First-principles data

## vanadium niobium telluride (VNbTe5) [Amm2]
PET-OMat-S (machine-learned potential) results
lowest ω_opt(Γ) (< 0 if imaginary): 14.19 1/cm

## LaBa2SbS6 [Fm-3m]
PET-OMAD-S (machine-learned potential) results
lowest ω_opt(Γ) (< 0 if imaginary): -103.9 1/cm

## Au2GeS3 [Fdd2]
PET-OMat-S (machine-learned potential) results
lowest ω_opt(Γ) (< 0 if imaginary): 15.08 1/cm

## ZrNCl, sheet, +1.5% uniaxial strain in its plane, at right angles to a shortest lattice vector, other dimensions held
DFT-PBEsol results
lowest ω_opt(Γ) (< 0 if imaginary): 121.8 1/cm

## intermetallic Fe3Sn [Fm-3m]
DFT-PBEsol results
lowest ω_opt(Γ) (< 0 if imaginary): 178.7 1/cm

## marcasite-type osmium diantimonide, +2% axial strain in the [100] direction
PET-OMat-S (machine-learned potential) results
lowest ω_opt(Γ) (< 0 if imaginary): 86.81 1/cm

## InGa4P3Sb2 [Cm]
SevenNet-0 (machine-learned potential) results
lowest ω_opt(Γ) (< 0 if imaginary): 46.32 1/cm

## ordered Ta0.5Nb0.5P [Imm2]
PET-MAD-S 1.6 (machine-learned potential) results
lowest ω_opt(Γ) (< 0 if imaginary): 148.2 1/cm

## Sn3Bi2 [P-3m1], on the lattice of Pb3Bi2
DFT-PBEsol results
lowest ω_opt(Γ) (< 0 if imaginary): 34.91 1/cm

## vanadium iron nitride (VFe3N) [P4/mmm]
DFT-PBEsol results
remark: doubtful
lowest ω_opt(Γ) (< 0 if imaginary): -71.50 1/cm

## bismuth selenide (Bi2Se3), two-dimensional (2D) nanosheet
DFT (LDA) results
lowest ω_opt(Γ) (< 0 if imaginary): 41.88 1/cm

## magnesium tin nitride (MgSnN2) [R3m]
DFT-PBEsol results
lowest ω_opt(Γ) (< 0 if imaginary): 118.9 1/cm

## ordered Zr0.25Hf0.75Si [Pmmm]
PET-MAD-S 1.6 (machine-learned potential) results
lowest ω_opt(Γ) (< 0 if imaginary): -64.71 1/cm

## ordered AlSb0.25As0.75 [Pmm2]
PET-OMat-S (machine-learned potential) results
lowest ω_opt(Γ) (< 0 if imaginary): 67.55 1/cm

## ordered Hf0.5Zr0.5N [P4/mmm], fixed HfTiN2 cell
PET-MAD-S 1.6 (machine-learned potential) results
lowest ω_opt(Γ) (< 0 if imaginary): 166.2 1/cm

## zinc oxide (ZnO) [F-43m], (111)-plane biaxial strain: -2%
Tersoff (force field) results
lowest ω_opt(Γ) (< 0 if imaginary): 666.4 1/cm